DFT results

r²SCAN gives monoclinic IrPdSi$_2$ in P2$_1$/m, #11 a volume of 14.6 Å³/atom.